First-principles data

MoNbW2Ti4Si8 [Amm2] was studied in LAK (remark: doubtful: it includes the strain energy of another functional's geometry), where its energy of mixing from Ti2WMoSi4 and Ti2WNbSi4 in the Pmm2 structure equals -0.267 meV/atom.